r²SCAN gives GaSb (gallium(III) antimonide) in F-43m, no. 216 (compressed along the [100] axis, cell otherwise free to relax) a shortest Ga-Sb distance (among the unstrained crystal's neighbours, at the highest stress) of 2.65 Å and a longest Ga-Sb distance (among the unstrained crystal's neighbours, at the highest stress) of 2.65 Å.